{"formula": "Sn2CuLi2", "sg": "I4_1/amd, tetragonal", "case": "(101)-oriented surface, 8.6 Å thin film", "xc": "r2SCAN+SOC", "surface energy per unit area [J/m²]": 0.7}
{"formula": "PdPt2NiGe2", "sg": "P3m1", "case": "(11-20) surface, 8.0 Å film", "xc": "HISS", "remark": "doubtful: it includes the strain energy of another functional's geometry", "surface energy per unit area [J/m²]": 1.6}